First-principles data

[rev-vdW-DF2] Al(hfac) adsorbed on Al/Cu-terminated η2-CuAl(001) (axes b < c < a), hfac: hexafluoroacetylacetonate: longest C-C bond length within the adsorbate = 1.52 Å, longest C-F bond length within the adsorbate = 1.36 Å
[rev-vdW-DF2] Mo(CH2CHCH2)Cp(CO)2 adsorbed on Mo(321) precovered with 10.8 H per nm², periodic surface cell of 1.67 square nanometres (remark: an adsorbate's ring lies on the surface, and has nearly left its metal): longest C-C bond length within the adsorbate = 1.48 Å, longest C-O bond length within the adsorbate = 1.30 Å